Simulation summary

Within DFT-r2SCAN, nitrogen incorporated on the carbon sublattice in HfTiC<sub>2</sub> in R-3m, #166 (1 in 14) is found to have a lattice constant a of 3.176 Å, a lattice constant c of 15.49 Å, a mean distance from the doped site to its 6 nearest neighbours of 2.249 Å and a change in volume per atom of -0.474 %.

Within DFT-PBE, cadmium incorporated on the indium sublattice in InB<sub>3</sub>P<sub>2</sub>Sb<sub>2</sub> in R3m, #160 (1 in 4) is found to have a lattice constant a of 3.684 Å, a lattice constant c of 37.39 Å, a mean distance from the doped site to its 3 nearest neighbours of 2.479 Å and a change in volume per atom of -0.873 %.

Ge<sub>7</sub>Si<sub>9</sub> in Pm, #6 was studied in DFT-PBEsol, where its lattice constant a equals 7.833 Å, its lattice constant b equals 3.926 Å and its lattice constant c equals 11.74 Å.

HfSiC<sub>2</sub> in P3m1, #156 was studied in DFT-PBE, where its lattice constant a equals 3.319 Å, its lattice constant c equals 11.12 Å, its density equals 7.215 g/cm³, its mean distance to the nearest neighbour equals 1.992 Å and its shortest distance between two atoms equals 1.891 Å.

Cd4SSeTe2 in P3m1, trigonal was studied in DFT-PBE, where its lattice constant a equals 4.492 Å and its lattice constant c equals 14.68 Å.

Within DFT-PBEsol, Sb substituting for S in a sheet of TiSSe (1 in 12) is found to have a lattice constant a of 3.407 Å, a height between the outermost atoms of 3.501 Å, a mean distance from the doped site to its 3 nearest neighbours of 2.819 Å and a change in area per atom of -0.371 %.

Fluorine incorporated on the oxygen sublattice (next to 1 Hf and 1 Zr) in Ba<sub>2</sub>HfZrO<sub>6</sub> in P4/mmm, #123 (4.17% F) was studied in DFT-r2SCAN, where its lattice constant a equals 4.189 Å, its lattice constant c equals 8.430 Å, its mean distance from the doped site to its 2 nearest neighbours equals 2.230 Å and its change in volume per atom equals 0.466 %.

Experimentally, CsF (Fm-3m) has a = 6.03 Å (rock-salt) and a density of 4.64 g/cm³ (single crystal). Within DFT-PBEsol, rock-salt CsF in Fm-3m, #225 is found to have a lattice constant a of 5.961 Å, a density of 4.763 g/cm³, a mean distance to the nearest neighbour of 2.981 Å and a shortest distance between two atoms of 2.981 Å.